[r2SCAN] palladium [Fm-3m], stretched along [111], otherwise unconstrained (remark: a lower, probably false magnetic state was set aside): bond length d of the most stretched Pd–Pd pair at a tensile strain of 0% = 2.765 Å, bond length d of the most stretched Pd–Pd pair at a tensile strain of 1% = 2.780 Å, bond length d of the most stretched Pd–Pd pair at a tensile strain of 2.5% = 2.804 Å, bond length d of the most stretched Pd–Pd pair at a tensile strain of 5% = 2.845 Å, bond length d of the most stretched Pd–Pd pair at a tensile strain of 7.5% = 2.887 Å